Task: estimate the r2SCAN meta-GGA result for Sc$_3$RuAu$_2$ in P4/mmm.
Answer: states at the Fermi level per eV per atom of its element (Sc 3d) 0.57, states at the Fermi level per eV per atom of its element (Ru 4d) 0.27 and states at the Fermi level per eV per atom of its element (Au 5d) 0.093

Task: estimate the r2SCAN meta-GGA result for LiCm2OsO6 in P21/c.
Answer: mean Bader basin volume (Li) 3.0 Å³, mean Bader basin volume (Cm) 16.2 Å³, mean Bader basin volume (Os) 10.5 Å³ and mean Bader basin volume (O) 12.3 Å³

Q: What does r2SCAN meta-GGA give for Ti$_2$PdIn in P2$_1$/m?
A: The nearest neighbours (Ti–Ti) is 2.82 Å and the nearest neighbours (Pd–In) is 2.83 Å.

Task: estimate the r2SCAN meta-GGA result for Ir₂CuB in Cmcm, #63.
Answer: interband ε2 (0.5 eV) 53, interband ε2 (0.75 eV) 37, interband ε2 (1 eV) 27, interband ε2 (1.25 eV) 26, interband ε2 (1.5 eV) 23 and interband ε2 (2 eV) 19

Task: estimate the r2SCAN meta-GGA result for Mg$_6$Pd$_5$Au in Cmmm.
Answer: resistivity times mean free path along worst axis 10.2 ×10⁻¹⁶ Ω m²

Q: What does r2SCAN meta-GGA give for Mg6AgIn2 in C2/m?
A: The mean Bader charge (Mg) is 1.08 e, the mean Bader charge (Ag) is -1.49 e and the mean Bader charge (In) is -2.49 e.

Task: estimate the r2SCAN meta-GGA result for Sr2Sn3O8 in P63mc.
Answer: electron effective mass 0.37 m_e

Task: estimate the r2SCAN meta-GGA result for HfRu4Sn3 in I4/mmm.
Answer: mean Bader basin volume (Hf) 12.4 Å³, mean Bader basin volume (Ru) 18.0 Å³ and mean Bader basin volume (Sn) 15.6 Å³

Q: What does r2SCAN+rVV10 give for K$_2$NiCrSe$_4$ in Fddd?
A: The mean Bader charge (K) is 0.82 e, the mean Bader charge (Ni) is 0.41 e, the mean Bader charge (Cr) is 1.11 e and the mean Bader charge (Se) is -0.79 e.

Task: estimate the r2SCAN meta-GGA result for Rb$_2$Nb(IO$_3$)$_6$ in R$\bar{3}$.
Answer: volume 16.5 Å³/atom

Task: estimate the r2SCAN meta-GGA result for Ru$_2$Zn$_3$ in P4$_1$32.
Answer: mean Bader charge (Ru) -0.38 e and mean Bader charge (Zn) 0.25 e

Q: What does r2SCAN+rVV10 give for RbAg$_2$Sc$_3$Te$_6$ in C2/m?
A: The nearest neighbours (Ag–Te) is 2.77 Å, the nearest neighbours (Sc–Te) is 2.86 Å and the nearest neighbours (Rb–Te) is 3.84 Å.

Task: estimate the r2SCAN+rVV10 result for K3SnTe3 in P21/c.
Answer: electron mass (normal to the bc plane) 0.68 m_e, electron mass (along b) 0.99 m_e and electron mass (along c) 3.3 m_e

Q: What does r2SCAN meta-GGA give for Ta$_{12}$W in R$\bar{3}$m?
A: The absorption of a small sphere in water (400 to 700 nm) is 11 μm²/μm³ and the absorption of a small sphere in water (700 to 1350 nm) is 3.1 μm²/μm³.

Task: estimate the r2SCAN meta-GGA result for Hf$_3$Cu$_4$Ge$_4$ in Immm.
Answer: volume 15.4 Å³/atom

Q: What does r2SCAN meta-GGA give for CoPd$_2$Te$_4$ in C2/m?
A: The electrons per atom (filled shells, Te 5p) is 4.2 and the band centre from the Fermi level (filled shells, Te 5p) is -3.76 eV.

Q: What does r2SCAN+rVV10 give for K$_2$LiInAs$_2$ in Cmce?
A: The elastic constant (C44) is 13.7 GPa, the elastic constant (C55) is 26.2 GPa and the elastic constant (C66) is 13.0 GPa.

Q: What does r2SCAN meta-GGA give for ZrNiPdAl in P$\bar{3}$m1?
A: The shear modulus is 56.1 GPa, the Young's modulus is 151 GPa, the Poisson ratio is 0.34, the density is 7.44 g/cm³, the hydrostatic bulk modulus is 158 GPa and the universal anisotropy index is 0.27.

Task: estimate the r2SCAN meta-GGA result for Mg$_3$TaRh$_4$ in R$\bar{3}$m.
Answer: bulk modulus 158 GPa

Q: What does r2SCAN meta-GGA give for CoNi3Pd4 in C2/m?
A: The volume is 13.1 Å³/atom.

Q: What does r2SCAN+U give for BiMnTeO$_6$ in P2$_1$/c?
A: The nearest neighbours (Mn–O) is 1.90 Å, the nearest neighbours (Te–O) is 1.91 Å and the nearest neighbours (Bi–O) is 2.24 Å.

Q: What does r2SCAN meta-GGA give for NiPt$_3$ in P6$_3$/mmc?
A: The volume is 14.4 Å³/atom.

Q: What does r2SCAN meta-GGA give for CaCu$_8$P$_4$ in I4/m?
A: The interband ε2 (0.5 eV) is 35, the interband ε2 (0.75 eV) is 13, the interband ε2 (1 eV) is 8.8, the interband ε2 (1.25 eV) is 11, the interband ε2 (1.5 eV) is 14 and the interband ε2 (2 eV) is 13.

Q: What does HSE06 hybrid DFT give for Na$_2$LiGdI$_6$ in C2?
A: The computed band gap is 3.97 eV.